{"compound": "interface between two C40 TaSi2(0001) slabs with 6.7 interfacial O atoms per nm²", "system": "listed from the bottom up, close-packed rows parallel", "method": "LAK + Landauer transport", "remark": "the same calculation in r2SCAN missed its lab check on sharp joins of pure metals; an idealized interface; a lower structure may exist", "resistance-area product [fΩ m²]": 6.80, "⟨R⟩, average electron reflection probability [%]": 69.6, "conductance per area from the Landauer formula [×10¹⁵ S/m²]": 0.1024}
{"compound": "Σ21 (4-21)[11-2] symmetric tilt grain boundary in rock-salt TaC", "method": "PBEsol + spin-orbit coupling + Landauer transport", "remark": "the same calculation in r2SCAN missed its lab check on pure metals' clean boundaries", "resistance-area product [fΩ m²]": 1.76, "⟨R⟩, average electron reflection probability [%]": 65.4, "conductance per area from the Landauer formula [×10¹⁵ S/m²]": 0.3715}
{"compound": "melt-quenched Ta2ON interlayer about 10 Å thick between bcc Mo(110) electrodes", "system": "the lowest in energy of 3 small samples, listed from the bottom up, close-packed rows parallel", "method": "LAK + Landauer transport", "remark": "the same calculation in r2SCAN missed its lab check on sharp joins of pure metals; a learned potential made the glass; the film is partly ordered", "resistance-area product [fΩ m²]": 8.15, "⟨R⟩, average electron reflection probability [%]": 90.1, "conductance per area from the Landauer formula [×10¹⁵ S/m²]": 0.1106}
{"compound": "CsCl-type RuSi(110)/6.7 Cl atoms per nm²/CsCl-type RuSi(110) junction", "system": "listed from the bottom up, close-packed rows parallel", "method": "r2SCAN + Landauer transport", "remark": "this method missed its lab check on sharp joins of pure metals; an idealized interface", "resistance-area product [fΩ m²]": 7.90, "⟨R⟩, average electron reflection probability [%]": 77.2, "conductance per area from the Landauer formula [×10¹⁵ S/m²]": 0.09778}
{"compound": "hcp Ru(0001) / 7 atomic planes of bcc Mo(110) / hcp Ru(0001) junction", "system": "listed from the bottom up, matched at 15:14:15 surface cells, strained by up to 1.8%, each crystal's close-packed rows turned from the last one's by 11° then 11°", "method": "LAK + Landauer transport", "remark": "the same calculation in r2SCAN missed its lab check on sharp joins of pure metals; an idealized interface", "resistance-area product [fΩ m²]": 1.60, "⟨R⟩, average electron reflection probability [%]": 72.8, "conductance per area from the Landauer formula [×10¹⁵ S/m²]": 0.4567}
{"compound": "hcp Ru(0001) / 2.4 O atoms per nm² / CsCl-type NiAl(110) junction", "system": "listed from the bottom up, matched at 13:7 surface cells, strained by up to 1.1%, close-packed rows parallel", "method": "PBEsol + Landauer transport", "remark": "the same calculation in r2SCAN missed its lab check on sharp joins of pure metals; an idealized interface; a lower structure may exist", "resistance-area product [fΩ m²]": 1.32, "average probability that an electron coming from the lower Ru is reflected [%]": 71.7, "R̄ (incident from the upper NiAl) [%]": 53.9, "conductance per area from the Landauer formula [×10¹⁵ S/m²]": 0.4762}
{"compound": "the (20-21)[1-210] symmetric tilt grain boundary in hcp Ti", "method": "PBEsol + Landauer transport", "remark": "the same calculation in r2SCAN missed its lab check; the boundary changed form in its last relaxation; its magnetic state is unsure", "resistance-area product [fΩ m²]": 1.82, "⟨R⟩, average electron reflection probability [%]": 53.3, "conductance per area from the Landauer formula [×10¹⁵ S/m²]": 0.2936}
{"compound": "Σ19 (532)[-111] symmetric tilt grain boundary in bcc W", "method": "LAK + Landauer transport", "remark": "the same calculation in r2SCAN missed its lab check", "resistance-area product [fΩ m²]": 1.34, "⟨R⟩, average electron reflection probability [%]": 49.4, "conductance per area from the Landauer formula [×10¹⁵ S/m²]": 0.3691}
{"compound": "the bcc Ta(110) / Al-terminated θ-CuAl2(110) junction", "system": "listed from the bottom up, matched at 10:4 surface cells, strained by up to 1.4%, each crystal's close-packed rows turned from the last one's by 3°", "method": "PBEsol + spin-orbit coupling + Landauer transport", "remark": "the same calculation in r2SCAN missed its lab check on sharp joins of pure metals; an idealized interface; may not be converged; a lower structure may exist", "resistance-area product [fΩ m²]": 1.17, "average probability that an electron coming from the lower Ta is reflected [%]": 71.2, "R̄ (incident from the upper CuAl2) [%]": 45.4, "conductance per area from the Landauer formula [×10¹⁵ S/m²]": 0.4975}
{"compound": "asymmetric 40.5° grain boundary (5 -14 3)/(-5 -13 6) (Σ23) in L12 Al3Sc", "method": "r2SCAN + Landauer transport", "remark": "this method missed its lab check on pure metals' clean boundaries", "resistance-area product [fΩ m²]": 1.70, "mean electron reflection probability for incidence from the (5 -14 3) grain [%]": 49.6, "mean electron reflection probability for incidence from the (-5 -13 6) grain [%]": 49.2, "conductance per area from the Landauer formula [×10¹⁵ S/m²]": 0.2905}
{"compound": "the Σ7 (41-50) twin boundary in WC-type TaN", "method": "r2SCAN + Landauer transport", "remark": "this method missed its lab check on pure metals' clean boundaries; a lower structure may exist; sensitive to the cell, as the crystal has few channels", "resistance-area product [fΩ m²]": 118, "⟨R⟩, average electron reflection probability [%]": 80.4, "conductance per area from the Landauer formula [×10¹⁵ S/m²]": 0.006829}
{"compound": "the CsCl-type RuAl(110) / 3.2 O atoms per nm² / CsCl-type RuAl(110) junction", "system": "listed from the bottom up, close-packed rows parallel", "method": "r2SCAN + Landauer transport", "remark": "this method missed its lab check on sharp joins of pure metals; an idealized interface; it has moments that may be an artifact", "resistance-area product [fΩ m²]": 0.578, "⟨R⟩, average electron reflection probability [%]": 44.0, "conductance per area from the Landauer formula [×10¹⁵ S/m²]": 0.7610}
{"compound": "the Σ11 (441)/(-2-25)[1-10] asymmetric tilt grain boundary in rock-salt TiN", "method": "LAK + Landauer transport", "remark": "the same calculation in r2SCAN missed its lab check on pure metals' clean boundaries", "resistance-area product [fΩ m²]": 1.89, "mean electron reflection probability for incidence from the (441) grain [%]": 70.9, "mean electron reflection probability for incidence from the (-2-25) grain [%]": 70.4, "conductance per area from the Landauer formula [×10¹⁵ S/m²]": 0.3735}
{"compound": "the Al-rich antiphase boundary on (1 0 0) with displacement vector 1/2[1 -1 0] in L12 Al3Lu", "method": "PBEsol + Landauer transport", "remark": "the same calculation in r2SCAN missed its lab check on pure metals' clean boundaries", "resistance-area product [fΩ m²]": 1.52, "⟨R⟩, average electron reflection probability [%]": 47.8, "conductance per area from the Landauer formula [×10¹⁵ S/m²]": 0.3148}
{"compound": "bcc Mo(110) / 4 atomic planes of hcp Ti(0001) / bcc W(110) junction", "system": "listed from the bottom up, matched at 15:14:15 surface cells, strained by up to 1.2%, close-packed rows parallel", "method": "PBEsol + Landauer transport", "remark": "the same calculation in r2SCAN missed its lab check on sharp joins of pure metals; an idealized interface", "resistance-area product [fΩ m²]": 2.87, "average probability that an electron coming from the lower Mo is reflected [%]": 78.2, "mean electron reflectivity seen from the upper W [%]": 70.9, "conductance per area from the Landauer formula [×10¹⁵ S/m²]": 0.2602}
{"compound": "Σ13 (320)[001] symmetric tilt grain boundary in rock-salt TiC", "method": "r2SCAN + Landauer transport", "remark": "this method missed its lab check on pure metals' clean boundaries", "resistance-area product [fΩ m²]": 6.96, "⟨R⟩, average electron reflection probability [%]": 69.0, "conductance per area from the Landauer formula [×10¹⁵ S/m²]": 0.09909}
{"compound": "Σ37 (750)[001] symmetric tilt grain boundary in fcc Al", "method": "PBEsol + Landauer transport", "remark": "the same calculation in r2SCAN missed its lab check", "resistance-area product [fΩ m²]": 0.332, "⟨R⟩, average electron reflection probability [%]": 32.7, "conductance per area from the Landauer formula [×10¹⁵ S/m²]": 0.9857}
{"compound": "fcc Ir(111) / Rh2Si-terminated MnP-type RhSi(101) junction", "system": "listed from the bottom up, matched at 12:3 surface cells, strained by up to 1.8%, close-packed rows parallel", "method": "LAK + Landauer transport", "remark": "the same calculation in r2SCAN missed its lab check on sharp joins of pure metals; an idealized interface; may not be converged; sensitive to the cell, as the crystal has few channels", "resistance-area product [fΩ m²]": 5.98, "average probability that an electron coming from the lower Ir is reflected [%]": 93.9, "R̄ (incident from the upper RhSi) [%]": 41.5, "conductance per area from the Landauer formula [×10¹⁵ S/m²]": 0.1133}
{"compound": "the fcc Cu(111) / bcc W(110) junction", "system": "listed from the bottom up, matched at 9:7 surface cells, strained by up to 1.3%, each crystal's close-packed rows turned from the last one's by 7°", "method": "PBEsol + Landauer transport", "remark": "the same calculation in r2SCAN missed its lab check; an idealized interface", "resistance-area product [fΩ m²]": 2.52, "average probability that an electron coming from the lower Cu is reflected [%]": 74.6, "mean electron reflectivity seen from the upper W [%]": 68.2, "conductance per area from the Landauer formula [×10¹⁵ S/m²]": 0.2829}
{"compound": "asymmetric 35.4° grain boundary (1 -4 1)/(-11 -4 5) (Σ27) in fcc Cu", "method": "PBEsol + Landauer transport", "remark": "the same calculation in r2SCAN missed its lab check", "resistance-area product [fΩ m²]": 0.168, "⟨R⟩, average electron reflection probability [%]": 16.0, "conductance per area from the Landauer formula [×10¹⁵ S/m²]": 0.9524}
{"compound": "W2N (fcc metal with ordered N in half of its octahedral holes)(001) / bcc Mo(110) junction", "system": "listed from the bottom up, matched at 3:8 surface cells, strained by up to 2%, each crystal's close-packed rows turned from the last one's by 8°", "method": "PBEsol + spin-orbit coupling + Landauer transport", "remark": "the same calculation in r2SCAN missed its lab check on sharp joins of pure metals; an idealized interface; may not be converged; a lower structure may exist", "resistance-area product [fΩ m²]": 3.16, "mean probability of reflection for electrons arriving from the underlying W2N [%]": 66.9, "mean electron reflectivity seen from the upper Mo [%]": 80.5, "conductance per area from the Landauer formula [×10¹⁵ S/m²]": 0.2332}
{"compound": "Σ5 (001) twist grain boundary in fluorite CoSi2", "method": "r2SCAN + Landauer transport", "remark": "this method missed its lab check on pure metals' clean boundaries; a lower structure may exist", "resistance-area product [fΩ m²]": 1.97, "⟨R⟩, average electron reflection probability [%]": 60.9, "conductance per area from the Landauer formula [×10¹⁵ S/m²]": 0.3095}
{"compound": "C11b WSi2 (1 -1 0)/(5 -1 -12) 70° asymmetric grain boundary", "method": "r2SCAN + Landauer transport", "remark": "this method missed its lab check on pure metals' clean boundaries; sensitive to the cell, as the crystal has few channels", "resistance-area product [fΩ m²]": 12.2, "mean electron reflection probability for incidence from the (1 -1 0) grain [%]": 60.3, "mean electron reflection probability for incidence from the (5 -1 -12) grain [%]": 66.7, "conductance per area from the Landauer formula [×10¹⁵ S/m²]": 0.05196}
{"compound": "the fcc Rh(111) / 4 atomic planes of hcp Re(0001) / fcc Rh(111) junction", "system": "listed from the bottom up, strained by up to 1.7%, close-packed rows parallel, the two leads aligned", "method": "r2SCAN + Landauer transport", "remark": "this method missed its lab check on sharp joins of pure metals; an idealized interface; it has moments that may be an artifact; a lower structure may exist", "resistance-area product [fΩ m²]": 1.21, "⟨R⟩, average electron reflection probability [%]": 72.6, "conductance per area from the Landauer formula [×10¹⁵ S/m²]": 0.5991}
{"compound": "asymmetric Σ3 [1-10] tilt grain boundary with (55-1)/(117) boundary planes in fcc Ir", "method": "LAK + Landauer transport", "remark": "the same calculation in r2SCAN missed its lab check", "resistance-area product [fΩ m²]": 0.457, "mean electron reflection probability for incidence from the (55-1) grain [%]": 47.2, "mean electron reflection probability for incidence from the (117) grain [%]": 48.0, "conductance per area from the Landauer formula [×10¹⁵ S/m²]": 1.041}
{"compound": "the (33-61) twin boundary in WC-type MoP", "method": "r2SCAN + Landauer transport", "remark": "this method missed its lab check on pure metals' clean boundaries", "resistance-area product [fΩ m²]": 2.61, "⟨R⟩, average electron reflection probability [%]": 61.2, "conductance per area from the Landauer formula [×10¹⁵ S/m²]": 0.2348}
{"compound": "hcp Ru(0001) / D022 Al3Ti(112) junction", "system": "listed from the bottom up, matched at 13:3 surface cells, strained by up to 2%, each crystal's close-packed rows turned from the last one's by 21°", "method": "r2SCAN + Landauer transport", "remark": "this method missed its lab check on sharp joins of pure metals; an idealized interface; it has moments that may be an artifact", "resistance-area product [fΩ m²]": 1.62, "average probability that an electron coming from the lower Ru is reflected [%]": 79.6, "R̄ (incident from the upper Al3Ti) [%]": 32.8, "conductance per area from the Landauer formula [×10¹⁵ S/m²]": 0.3460}
{"compound": "TiSi2 (C54) (210) twin boundary", "system": "with a the shortest axis and c the longest", "method": "LAK + Landauer transport", "remark": "the same calculation in r2SCAN missed its lab check on pure metals' clean boundaries", "resistance-area product [fΩ m²]": 2.21, "⟨R⟩, average electron reflection probability [%]": 59.7, "conductance per area from the Landauer formula [×10¹⁵ S/m²]": 0.2696}
{"compound": "asymmetric 41.0° grain boundary (1 -11 7)/(3 -3 1) (Σ57) in fcc Rh", "method": "PBEsol + Landauer transport", "remark": "the same calculation in r2SCAN missed its lab check", "resistance-area product [fΩ m²]": 0.444, "mean electron reflection probability for incidence from the (1 -11 7) grain [%]": 51.2, "mean electron reflection probability for incidence from the (3 -3 1) grain [%]": 49.8, "conductance per area from the Landauer formula [×10¹⁵ S/m²]": 1.137}
{"compound": "hcp Ru(0001) / one sheet of graphene / fcc Rh(111) junction", "system": "listed from the bottom up, matched at 13:16:13 surface cells, strained by up to 0.8%, each crystal's close-packed rows turned from the last one's by 14° then 14°, taking the sheet's zigzag rows", "method": "LAK + Landauer transport", "remark": "the same calculation in r2SCAN missed its lab check on sharp joins of pure metals; an idealized interface; a layer is distorted or partly rebuilt", "resistance-area product [fΩ m²]": 2.31, "average probability that an electron coming from the lower Ru is reflected [%]": 79.1, "mean electron reflectivity seen from the upper Rh [%]": 84.2, "conductance per area from the Landauer formula [×10¹⁵ S/m²]": 0.3538}
{"compound": "hcp Ru(0001) / L10 TiAl(101) junction", "system": "listed from the bottom up, matched at 4:2 surface cells, strained by up to 2.7%, close-packed rows parallel", "method": "LDA + Landauer transport", "remark": "the same calculation in r2SCAN missed its lab check on sharp joins of pure metals; an idealized interface; its magnetic state is unsure", "resistance-area product [fΩ m²]": 1.00, "average probability that an electron coming from the lower Ru is reflected [%]": 67.9, "R̄ (incident from the upper TiAl) [%]": 39.2, "conductance per area from the Landauer formula [×10¹⁵ S/m²]": 0.5350}
{"compound": "C54 TiSi2(001) / 4 atomic planes of hcp Ru(0001) / C54 TiSi2(001) junction", "system": "listed from the bottom up, matched at 1:3:1 surface cells, strained by up to 1.4%, close-packed rows parallel, with a the shortest axis and c the longest", "method": "PBEsol + Landauer transport", "remark": "the same calculation in r2SCAN missed its lab check on sharp joins of pure metals; an idealized interface", "resistance-area product [fΩ m²]": 2.08, "⟨R⟩, average electron reflection probability [%]": 53.0, "conductance per area from the Landauer formula [×10¹⁵ S/m²]": 0.2554}